{"formula": "CoTiO2Br2", "case": "sheet, -2% uniaxial strain in its plane, at right angles to a shortest lattice vector", "xc": "PBEsol", "remark": "doubtful", "DOS near EF (about ±0.2 eV) [states/eV per atom]": 0.319, "spin polarisation in the vicinity of the Fermi level [%]": -86.80}
{"formula": "NiSiH6", "sg": "#123", "xc": "rev-vdW-DF2", "DOS near EF (about ±0.2 eV) [states/eV per atom]": 0.178}
{"formula": "IrPt3Si4", "sg": "Pm", "xc": "PBEsol", "DOS near EF (about ±0.2 eV) [states/eV per atom]": 0.229}
{"formula": "Zr2InN", "sg": "P63/mmc", "xc": "LAK", "DOS near EF (about ±0.2 eV) [states/eV per atom]": 0.384}
{"formula": "Se", "sg": "#55", "xc": "PBEsol", "remark": "doubtful", "DOS near EF (about ±0.2 eV) [states/eV per atom]": 0.502, "⟨vF⟩ [10⁵ m/s]": 10.73}
{"formula": "tantalum tungsten selenide TaWSe4", "sg": "#187", "xc": "r²SCAN", "DOS near EF (about ±0.2 eV) [states/eV per atom]": 0.408}
{"formula": "NaSrSn2O6", "sg": "Cmmm", "case": "on the lattice of NaSrNb2O6", "xc": "LDA", "remark": "doubtful", "DOS near EF (about ±0.2 eV) [states/eV per atom]": 0.625}
{"formula": "tetragonal Zr2Fe", "case": "uniaxial strain ∥ [100]: +1.5%", "xc": "LDA", "DOS near EF (about ±0.2 eV) [states/eV per atom]": 1.021, "total energy per atom referenced to zero strain [meV/atom]": 0.848, "σ_uniaxial (tensile > 0) [GPa]": 0.939}
{"formula": "Ti4VCN4", "sg": "Immm", "case": "-0.8% biaxial strain in the (001) plane", "xc": "r²SCAN", "DOS near EF (about ±0.2 eV) [states/eV per atom]": 0.443, "total energy per atom referenced to zero strain [meV/atom]": 2.548, "average in-plane stress (tensile positive) [GPa]": -5.201}
{"formula": "HfTaS3Se", "sg": "P3m1", "case": "-2.25% uniaxial strain along [1-100]", "xc": "PBE+D3(BJ)", "DOS near EF (about ±0.2 eV) [states/eV per atom]": 0.352, "total energy per atom referenced to zero strain [meV/atom]": 4.482, "σ_uniaxial (tensile > 0) [GPa]": -3.196}
{"formula": "titanium ruthenium aluminum carbide Ti5RuAlC3", "sg": "#160", "case": "uniaxial strain ∥ [0001]: +3%", "xc": "PBE", "DOS near EF (about ±0.2 eV) [states/eV per atom]": 0.477, "total energy per atom referenced to zero strain [meV/atom]": 10.12, "σ_uniaxial (tensile > 0) [GPa]": 7.929}
{"formula": "hafnium carbide HfC", "sg": "#156", "xc": "r2SCAN+rVV10", "DOS near EF (about ±0.2 eV) [states/eV per atom]": 0.316}